With HSE, we obtain for F substituting for O in Zr3C2O in C2/m (1 in 6) a substitutional energy of 1.28 eV.
With r²SCAN, we obtain for B substituting for Cu in rhombohedral ScCuO2 (1 in 13) (remark: doubtful) a substitutional energy of 3.11 eV.
Calculations on the Ba_{La} defect in Sr2La2O5 in Cmce (1 in 8) with r²SCAN yield a substitutional energy of 4.34 eV.
With GGA-PBEsol, we obtain for the Pb_{Al} defect in Ce3AlC in R-3m (1 in 7) a substitutional energy of -1.00 eV.